tetragonal SnHgCu2S4 (I-42m) (4 GPa) was studied in LDA, where its cell volume per atom equals 19 Å³ per atom.

cubic PtCo4Nb (F-43m) was studied in PBEsol, where its mean density of states in a window of roughly ±0.2 eV centred on EF equals 1.683 states/eV per atom, its spin polarisation in the vicinity of the Fermi level equals -64.97 %, its G_VRH equals 102.6 GPa, its isotropic Young's modulus in the Voigt–Reuss–Hill (VRH) scheme equals 267.8 GPa, its C11 equals 365.8 GPa and its C12 equals 160.8 GPa.